Computed values

| crystal | space group | case | theory | remark | result |
|---|---|---|---|---|---|
| amorphous In2O3 | - | In atom (bonded to 6 O; 3.67 Å from the defect) at interstitial H (charge -1; as H on metal; nearest metals In at 1.7 Å, In at 2.2 Å, In at 2.6 Å, In at 2.8 Å and In at 2.9 Å) | DFT (r2SCAN) | such values missed their lab check, which had only other elements; a learned potential made the glass; usually not the lowest form at this charge | quadrupole coupling C_Q of ¹¹⁵In 112 MHz; field-gradient asymmetry η 0.64 |
| non-crystalline In–Ga–Zn oxide with [In]:[Ga]:[Zn] = 1:1:4 | - | Ga atom (bonded to 4 O; 3.69 Å from the defect) at interstitial H (charge +1; as a hydroxyl; nearest metals Zn at 2.4 Å, In at 2.5 Å, Zn at 2.5 Å, In at 2.6 Å and Zn at 2.7 Å) | LAK on r2SCAN geometries | such values missed their lab check; a learned potential made the glass; includes a lasting rearrangement of the glass | quadrupole coupling C_Q of ⁷¹Ga -27.3 MHz |
| antipolar orthorhombic (Pbca) HfO2 with La on 6.25% of the cation sites and compensating vacancies on 1.56% of the O sites | - | clamped to the polar phase's (001) plane at -2% biaxial strain, in its own lowest orientation, one quasi-random Hf30La2O63 cell | DFT (LDA) | not checked against measurements | energy relative to the polar Pca21 film -39.9 meV per formula unit |
| Si3N4/GaN (polar faces) | - | Ga atom (bonded to 4 N at 1.94 to 1.97 Å; 3.6 Å from the defect's centre; 4.0 Å into the GaN from the interface at the N face (000-1) of GaN) at interstitial H (charge +1; 5.2 Å into the GaN from the interface at the N face (000-1) of GaN) in a stack | HSE06 ΔSCF | atoms' shifts narrowly missed their lab check; one small model of the interface | core-level Ga 2p binding-energy shift (relative to the mean line inside the GaN without the defect) 0.53 eV |
| GaN(0001) surface with hydrogen adatoms | - | neutral Ca atom on Ga's site, 0.75 ML H coverage, 1.05 nm² surface cell | r2SCAN+rVV10 | this method missed its lab check; includes a rearrangement of the surface; may include the trapping of the dopant's carrier; the polar slab has an unscreened field | segregation energy from the fifth atomic layer to the top atomic layer (a threefold site) (negative if favourable) -1.85 eV; segregation energy from the fifth atomic layer to the third atomic layer (negative if favourable) -0.14 eV |
| gaseous Fe(CO)3(py) | - | name: tricarbonyl(pyridine)iron | r2SCAN-D4//ωB97X-D3(BJ) | not checked against measurements; a ground state's spin is unsure | adiabatic ionization energy 6.88 eV |
| O/Ir(211) (stepped surface) | - | lowest-energy site at a coverage of 1.4 O/nm² | rev-vdW-DF2 | - | largest displacement of a host atom 0.13 Å; strain energy of the host lattice 0.25 eV |
| pristine α-Al2O3(0001) | - | reaction AlCl3* + en(g) → AlCl3(en)* (en = ethylenediamine) at a top Al atom (originally bonded to 3 O), in-plane supercell area: 1.37 nm2 | HSE06-D3(BJ)//r2SCAN+rVV10 | not checked against measurements; a state may be metastable | reaction energy of the ligand's uptake -0.04 eV |
| GaN (P63mc) with Hf on 2.78% of the Ga sites (1.2×10²¹ cm⁻³) | - | periodic array of neutral dopants, at the undoped r2SCAN lattice, no spin-orbit coupling | DFT (r2SCAN) | not checked against measurements | Fermi level above the conduction band edge (undoped host with as many electrons in jellium) 1.343 eV |
| clean C54-TiSi2(001) | - | C atom (bonded to 3 H and N; C-N 1.44 Å) of intact adsorbed SiH(NMe2)3, coverage 0.64 × 10¹⁴ cm⁻² | RPBE ΔSCF on r2SCAN+rVV10 geometries | not checked against measurements; the thin slab distorts; the surface is metastable, as it has a lower form | core-level C 1s binding-energy shift (relative to C bonded to 3 H and N in gaseous SiH(NMe2)3, after adding the adsorbate-free surface's work function) -1.11 eV |
| reaction MoF5* + SiH3* → MoF4* + SiH3F* on tetragonal MoSi2(110) with a mixed Mo/Si termination | - | - | rev-vdW-DF2 | this method missed its lab check; a lower path, on which other bonds change too, may exist | activation barrier from the separately adsorbed reactants 0.75 eV |
| bare hexagonal La2O3(0001) surface | - | Cl atom (bonded to Hf, and to La of the surface; one of 2 alike) of intact adsorbed HfCl4, coverage 0.83 × 10¹⁴ cm⁻² | r2SCAN+rVV10 | - | bond length Cl-Hf 2.42 Å; bond length Cl-La (to the surface) 3.18 Å; height above the adsorbate-free surface's top heavy atom 2.6 Å |
| O on N's site with added H near the interface of Al2O3 on GaN(0001) | - | 0.9 Å from the Al2O3/Ga-face GaN(0001) interface (interface 1), on the GaN side | DFT (r2SCAN) | one site in one model; the same calculation in HSE06 missed its lab check | transition level above valence band of GaN (+2/0) 2.01 eV |
| quartz (SiO2) | P3_221, no. 154 | pair made of a Zr-on-Si substitution and a Zr-on-Si substitution, M_tot = 0 μ_B at q = 0, M_tot = 1 μ_B at q = -1, metastable state at q = 0 | HISS | the same atoms are lower as another defect; the pair isn't bound at some charges; this method missed its lab check | transition level above valence band (0/-1) 7.66 eV; transition level below conduction band (0/-1) 1.31 eV |
| (111)-oriented Si slab terminated with one H per top atom and then given 0.9 Br-for-H substitutions per nm² | - | recoil ejection of SiBr from the surface, T = 0 K, supercell area 1.15 nm², one trajectory following a 18.78 eV outward normal recoil of the whole SiBr species, with its Si atom 2.26 Å deeper than the topmost atom and 3 Si–Si bonds to the surface | r2SCAN molecular dynamics | - | gain in potential energy (at 9.09 fs) 0.88 eV; gain in potential energy (at 18.56 fs) 2.73 eV; gain in potential energy (at 28.31 fs) 4.48 eV; gain in potential energy (at 38.43 fs) 5.66 eV; gain in potential energy (at 50.73 fs) 6.79 eV; gain in potential energy (at 61.79 fs) 7.85 eV |
| amorphous Ga2O3 | - | H atom (neighbours Ga at 1.58 Å (which has 4 O); nearest O at 2.57 and 2.62 Å; H at 2.26 Å) at an O vacancy holding two H (charge 0; as two H on metals; the missing O was bonded to 3 Ga; nearest metals Ga at 1.8 Å, Ga at 1.9 Å, Ga at 2.0 Å, Ga at 2.8 Å and Ga at 3.2 Å) | DFT (r2SCAN) | such values missed their lab check, which had only other elements; a learned potential made the glass | quadrupole coupling C_Q of ²H 0.072 MHz; field-gradient asymmetry η 0.06 |